Compound  Space group  System  Method  Remark  Result  measured
Mg2Cd2ZnS5  Cm  (010) surface, 6.0 Å film  HSE06 hybrid DFT  -  calculated direct band gap 3.455 eV  -
(010) orthorhombic SnRbCl3 surface  No. 38  11.4 Å slab  HISS  doubtful: the cells may differ in a second way, such as a distortion that only some of them made, so their differences needn't come from the stated change  EA 2.70 eV  -
tetragonal Al8CuPt2Ru  No. 89  neutral Ru_{Pt} defect (next to 8 Al and 2 Cu), 24-atom supercell, referenced to the pure elements  LAK  doubtful: it includes the strain energy of another functional's geometry  formation energy E_f 0.76 eV  -
(111) cubic UCs2Br6 surface  No. 225  12.7 Å slab  DFT (PBEsol)  doubtful: the cells may be in different spin or electronic states, so their differences needn't come from the stated change  surface energy per unit area 0.03 J/m2  -
rhombohedral MoW2Ta2  No. 166  -  MACE-MPA-0 (machine-learned potential)  -  volume per atom 16.8 A^3/atom  -
zinc-blende AlN  -  -  TPSSh  -  calculated largest energy gap near the Fermi level 4.068 eV; calculated energy of the lowest unoccupied state relative to the highest occupied state 4.068 eV  band gap = 5.34 eV (zinc blende, indirect)
Mg4PdBi  -  (001) film, about 10 Å thick (on the ordered crystal's own axes), with In for the outermost Mg  DFT (PBEsol)  -  mean nearest-neighbour distance 2.690 Å; thickness between the outermost atoms 8.990 Å; minimum distance d_min from a substitution site to any atom in the rest of the slab 2.663 Å  -
cubic perovskite ZrBaO3  -  Br_{O} defect, substituted fraction x = 1/24  DFT (PBEsol)  doubtful  total magnetic moment per cell 0.220 μB; largest local magnetic moment (spin contribution) 0.024 μB  -
tetragonal FeRu2V5  No. 139  -  DFT (PBEsol)  -  c33 453.9 GPa; c44 82.65 GPa; Poisson's ratio (Hill) 0.318; polycrystalline longitudinal elastic wave velocity v_l 6.837 km s⁻¹; polycrystalline shear wave velocity 3.534 km s⁻¹; elastic Debye temperature θ_D 507.4 K  -
tetragonal Hg3Cd5Te8  No. 81  -  HSEsol  -  calculated largest energy gap near the Fermi level 0.923 eV; calculated energy of the lowest unoccupied state relative to the highest occupied state 0.923 eV; polycrystalline shear modulus in the Voigt-Reuss-Hill approximation 16.04 GPa; aggregate Young's modulus Y (VRH) 42.99 GPa; c11 57.65 GPa; c12 38.50 GPa  -
(100) tetragonal Zn4HgTe5 surface  No. 119  8.7 Å slab  DFT (PBEsol)  -  ionisation energy 5.04 eV  -
tetragonal Ti2ZrScP2  No. 107  As_{P} defect (next to 4 Sc, 4 Ti and 1 Zr), substituted fraction x = 1/10  WC  -  electronic density of states near the Fermi level (within about 0.4 eV) 0.748 states/eV per atom  -
trigonal Ga2CdSiO6  No. 164  -  r2SCAN meta-GGA  -  lattice parameter a 2.994 Å; c-axis lattice parameter 14.73 Å  -
monoclinic YClBr2  No. 12  two-dimensional crystal, number of layers: 1  PET-OMat-S+D3(BJ) (machine-learned potential)  -  cleavage energy E_cl 0.15 J/m2  -
orthorhombic AuNi2Ta  No. 69  -  BEEF-vdW  -  volume per atom 14.3 A^3/atom  -
Rh3CuGa4  P4/mmm  -  MACE-MPA-0 (machine-learned potential)  -  volume per atom 14.0 A^3/atom  -